PBE run on lithium tantalum vanadium oxide (Li2TaVO6) (R-3) (remark: doubtful: it includes the strain energy of another functional's geometry) finished: formation enthalpy = -2.47 eV atom⁻¹
PET-MAD-S 1.6 (machine-learned potential) run on TiTa2W3 (P2/m), +2.4% biaxial strain in the (100) plane, other dimensions held finished: strain energy per atom = 24.72 meV/atom, mean in-plane stress (negative in compression) = 9.529 GPa
MACE-MPA-0 (machine-learned potential) run on niobium zirconium titanium nitride (Nb2Zr2TiN5) (R-3m) finished: single-crystal elastic constant C44 = 157.4 GPa, Poisson's ratio (Voigt–Reuss–Hill average) = 0.329, longitudinal sound speed in the polycrystalline material = 7.718 km/s, polycrystalline transverse sound velocity = 3.899 km/s, Debye temperature from elastic wave velocities = 582.0 K
PBE run on In2AlGaP3As (Pmm2), at 3 GPa (remark: without LO-TO splitting) finished: maximum zone-center phonon frequency (no LO-TO splitting) = 405 cm^-1
r2SCAN run on Ag-Cu-Sn compound Ag3Cu3Sn2 (Pm) (remark: doubtful: it includes the strain energy of another functional's geometry) finished: formation enthalpy = 0.07 eV atom⁻¹
PBE+U run on Cr2CoAs2O10 (P2_1/c) finished: maximum atom-resolved spin moment = 2.750 μB
MACE-MPA-0 (machine-learned potential) run on CdGeSeTe (R3m) finished: formation enthalpy = -0.28 eV atom⁻¹
PET-OMat-S (machine-learned potential) run on PdNi3Si4 (Pm) finished: volume = 12.9 A^3/atom